Simulation summary

O_i near the SiO$_2$/Al$_{0.25}$Ga$_{0.75}$N interface, both polar faces of Al$_{0.25}$Ga$_{0.75}$N, 5.1 Å into the Al0.25Ga0.75N from interface 2, the N face, (000-1), of Al0.25Ga0.75N against SiO2, bonded to 2 Al + 2 Ga at charge +2, bonded to 3 Al at charge -2 | DFT-r2SCAN (remark: one site in one model; shallow levels aren't counted; includes a wider rearrangement of the stack; the defect moves or rebonds away from this site) | q(E$_F$ = E$_{VBM}$), Al$_{0.25}$Ga$_{0.75}$N: 2 e | stable charge state for the Fermi level at the Al$_{0.25}$Ga$_{0.75}$N conduction band minimum: -2 e